First-principles data

[r2SCAN+D3(BJ)] ordered GaSe0.5S0.5 (P-6m2), mercury-for-gallium substitution (site 2 of 4), 1 in 24 (remark: doubtful): total spin moment per cell = 0.125 μB, maximum local spin moment = 0.012 μB
[GGA-PBEsol] Mo5Pt4 (I4/mmm), (110) surface, 5.9 Å film: density of states within about 0.2 eV of the Fermi energy = 0.960 states/eV per atom
[HSE] Au3Ag4Sn2 (C2/m), (100) surface, 8.9 Å film (remark: doubtful: it includes the strain energy of another functional's geometry): E_surf = 0.78 J m⁻²
[GGA-PBEsol] (100)-oriented ZrAuCu surface (I4mm), 8.5 Å film: WF = 4.06 eV
[HSEsol] ZrFe10Si2 (C2/m), neutral Fe-on-Si antisite, 26-atom cell: density of states within about 0.4 eV of the Fermi energy = 0.392 states/eV per atom, spin polarization near EF = -28.87 %, total spin moment per cell = 54.9 μB, maximum local spin moment = 3.120 μB
[r²SCAN] LaYCu2 (P4/mmm): density of states within about 0.4 eV of the Fermi energy = 0.740 states/eV per atom
[GGA-PBEsol] Ti5MoCu2 (I4/mmm), neutral copper monovacancy, 32-atom cell, from the pure elements: energy of formation = 1.53 eV
[HSE] (101)-oriented TiNi4Al5 surface (P4/mmm), 11.2 Å film: theoretical E_gap = 0.00 eV
[r²SCAN] (110)-oriented Fr3IrF6 surface (Fm-3m), 13.6 Å film (remark: doubtful: the cells may differ in a second way, such as a distortion that only some of them made, so their differences needn't come from the stated change): ionization potential = 3.56 eV
[r²SCAN] In3Se3S (R-3m): polycrystalline transverse sound velocity = 1.433 km/s, θD from the mean sound velocity = 161.6 K
[optB88-vdW] ordered PbS0.75Se0.25 (Pmmm), arsenic-for-selenium substitution, 1 in 4 (remark: doubtful: it includes the strain energy of another functional's geometry): energy of substitution = 1.76 eV
[r²SCAN] (110)-oriented Sc4ZrZn surface (P4/mmm), 9.1 Å film: theoretical E_gap = 0.00 eV
[PBEsol+DMFT] AuCu2InS4 (I-42m): maximum long-time d-shell magnetic moment in the paramagnetic phase = 0.023 μB, largest instantaneous d-shell magnetic moment = 0.420 μB
[r²SCAN] LaNiSb2 (P4/nmm): density of states within about 0.4 eV of the Fermi energy = 0.582 states/eV per atom
[r²SCAN] MoRu4Co3 (Cmm2), tantalum-for-molybdenum substitution, 1 in 4: lattice parameter a = 5.340 Å, length of lattice vector b = 8.339 Å, c-axis lattice parameter = 4.608 Å, average of the 12 shortest interatomic distances from the doping site = 2.663 Å, relative change in mean atomic volume = 0.597 %
[rev-vdW-DF2] SrAg2GeSi (I4mm), (100) surface, 4.4 Å film: WF = 3.54 eV
[r2SCAN+D3(BJ)] AgNCO (Cmcm), neutral nitrogen monovacancy, 32-atom cell: total spin moment per cell = 1 μB, maximum local spin moment = 0.143 μB
[r²SCAN] (100)-oriented scandium aluminate perovskite surface, 10.4 Å film: E_vac − E_CBM = 2.93 eV
[GGA-PBEsol] In3Ga2Sb5 (I-4m2): lowest optical phonon frequency at Γ (imaginary shown as negative) = 33.56 1/cm
[HISS] (010)-oriented strontium iodide surface (Pbca), 15.2 Å film: theoretical minimum direct band gap = 4.970 eV
[HSE] (11-20)-oriented NiAgCu2Al6 surface (P3m1), 8.3 Å film (remark: doubtful: it includes the strain energy of another functional's geometry): E_surf = 1.10 J m⁻²
[r²SCAN] Mg2Hg8S2Te7Se (Pm): ΔHf = -0.36 eV/atom
[PET-OMat-S (machine-learned potential)] Ba4PdZn3 (Pmm2), neutral zinc monovacancy (site 1 of 3), 32-atom cell, from the pure elements: energy of formation = 0.51 eV
[BLYP] (100)-oriented La4CoCl5 surface (C2/m), 16.0 Å film (remark: doubtful: it includes the strain energy of another functional's geometry): E_surf = 0.01 J m⁻²
[r²SCAN] (110)-oriented Zr4NbPd3 surface (P4/mmm), 12.0 Å film: mean NN distance = 2.788 Å, separation of the film's two opposite outermost atomic planes = 9.999 Å, shortest interatomic contact = 2.706 Å
[GGA-PBEsol] Y3Rh3In2 (P63/mcm), tin-for-indium substitution, 1 in 8: energy of substitution = -0.26 eV
[TM] sinoite (disilicon dinitride oxide), antimony-for-oxygen substitution, 8.33% Sb: total spin moment per cell = 1 μB, maximum local spin moment = 0.335 μB
[rev-vdW-DF2] HgIrCl6 (C2), sheet, 2 layers: energy of cleavage = 0.22 J m⁻²
[HSE] yttrium dicarbide (C2/m), nitrogen-for-carbon substitution (next to 1 C), 1 in 16: density of states within about 0.4 eV of the Fermi energy = 0.110 states/eV per atom
[GGA-PBEsol] alpha-Sr2VO4: density of states within about 0.2 eV of the Fermi energy = 0.333 states/eV per atom, spin polarization near EF = 83.24 %
[r²SCAN] MoNiCu (P-6m2), neutral Mo-on-Cu antisite, 36-atom cell: density of states within about 0.4 eV of the Fermi energy = 0.550 states/eV per atom
[r2SCAN+SOC] TaNb2Ru5 (Pbam), titanium-for-tantalum substitution, 1 in 4: density of states within about 0.4 eV of the Fermi energy = 0.525 states/eV per atom